| Compound | Case | Functional | Remark | a-axis Born effective charge averaged over the Hf atoms [e] | Mean Hf BEC along b [e] | Average dynamical effective charge of hafnium in the c direction [e] | a-axis Born effective charge averaged over the O atoms [e] | Mean O BEC along b [e] | Average dynamical effective charge of oxygen in the c direction [e] |
|---|---|---|---|---|---|---|---|---|---|
| La-substituted SrHfO$_{3}$ perovskite (2 La replacing Sr, 1 Sr vacancy, 8-f.u. cell) | Pm-symmetry configuration, lowest in energy of those found, stress σ = 0, pseudocubic directions with c ≥ b ≥ a | PBEsol on r2SCAN+rVV10 geometries | not checked against measurements | 5.63 | 5.65 | 5.62 | -2.74 | -2.73 | -2.74 |
| perovskite BaTiO$_{3}$ with 4 Ti replaced by Hf in a supercell of 8 formula units | one SQS realization, cell and ions fully relaxed at 0 GPa, Cc, axes a$_{pc}$ ≤ b$_{pc}$ ≤ c$_{pc}$ | PBEsol on r2SCAN+rVV10 geometries | not checked against measurements | 6.26 | 6.23 | 6.23 | -2.94 | -2.92 | -2.92 |